First-principles data

With r²SCAN, we obtain for Zr3NiS [Pnma] an unscreened Drude ħω_p of 2.68 eV, a minimum unscreened plasma energy over polarizations of 1.55 eV, a lowest volume plasmon energy Ep of 17.96 eV, an αs (opaque sample) of 43 %, a VLT (10 nm film) of 24 % and a spectral extent of optical hyperbolicity of 0.00 eV.